Computed values

TaWCN (Cm) was studied in PBEsol (remark: doubtful: it includes the strain energy of another functional's geometry), where its energy relative to the composition-weighted average of TaWN2 and TaWC2 in their Pmm2 forms equals -178.9 meV per atom.
Ta2W2C3N (Fmm2, #42) was studied in WC, where its energy relative to the composition-weighted average of TaWN2 and TaWC2 in their Pmm2 forms equals -129.8 meV per atom.